Computed values

Q: What does RPBE ΔSCF on r2SCAN+rVV10 geometries give for a C atom (bonded to 2 H and 2 C; one of 2 alike) of intact adsorbed Ru(EtCp)2 on bare Pd(111) (coverage 0.95 per nm²) (remark: not checked against measurements; partly dissociated, with a bond stretched by over 18%)?
A: The core-level C 1s binding-energy shift (relative to C bonded to 2 H and 2 C in gaseous Ru(EtCp)2, after adding the adsorbate-free surface's work function) is -0.74 eV.

Q: What does r2SCAN ΔSCF on r2SCAN+rVV10 geometries give for a C atom (in C11H18OTi; bonded to 3 C and Ti; one of 5 alike) of the adsorbed product of the step O-H* + O-Ti(C5Me5)(OMe)2* → (O)2Ti(C5Me5)(OMe)* + MeOH (earlier: Ti(C5Me5)(OMe)3 binds at O-H and loses OMe as MeOH) on hydroxylated anatase TiO2(001) slab with 4.7 terminally bound OH per nm² of surface (surface coverage 0.78 nm⁻²) (remark: not checked against measurements; the real surface's full reconstruction is left out; the product may have lower forms)?
A: The core-level C 1s binding-energy shift (relative to C bonded to 3 C and Ti in gaseous Ti(C5Me5)(OMe)3) is 0.30 eV, the initial-state part of the C 1s shift (relative to C bonded to 3 C and Ti in gaseous Ti(C5Me5)(OMe)3) is 1.26 eV and the final-state (screening) part of the C 1s shift (relative to C bonded to 3 C and Ti in gaseous Ti(C5Me5)(OMe)3) is -0.96 eV.